The (100) face of tetragonal indium bismuthide (InBi) (P4/nmm) (14.9 Å thin film) was studied in DFT (PBE) (remark: doubtful), where its density of states within about 0.2 eV of the Fermi level equals 0.438 states/eV per atom.
AgS (C2/c) was studied in DFT (PBEsol), where its density of states within about 0.2 eV of the Fermi level equals 0.358 states/eV per atom and its mean Fermi velocity equals 6.026 10⁵ m/s.
Within revPBE, eta2-AlCu (C2/m) is found to have a density of states within about 0.2 eV of the Fermi level of 0.214 states/eV per atom.
MnP-type iridium monosilicide (Pnma) was studied in DFT (PBE), where its density of states within about 0.2 eV of the Fermi level equals 0.400 states/eV per atom.
Within r²SCAN+rVV10, the (010) surface of TiTaO4 (Cmmm) (6.7 Å film) is found to have a density of states within about 0.2 eV of the Fermi level of 0.212 states/eV per atom, a spin polarisation near the Fermi level of 90.52 % and a largest spin moment on one atom of 0.801 μB.
A (11-20)-oriented slab of HfSn (around 8 angstroms thick, outermost hafnium swapped out for lithium) was studied in DFT-LDA, where its density of states within about 0.2 eV of the Fermi level equals 0.669 states/eV per atom.
Within DFT (PBEsol), the (111) face of cubic tantalum (Ta) (Im-3m) (6.6 Å thin film) is found to have a density of states within about 0.2 eV of the Fermi level of 1.150 states/eV per atom.
Within PBE+rVV10L, a MnP-type tungsten phosphide(100) slab (11.5 Å thin film) is found to have a density of states within about 0.2 eV of the Fermi level of 0.494 states/eV per atom.